| crystal | space group | method | n-type Fermi-level pinning position below the conduction band edge [eV] |
|---|---|---|---|
| PbGeS2 | Pmc21, no. 26 | the study of doping limits (r2SCAN, against HSE06's band edges) | 0.40 |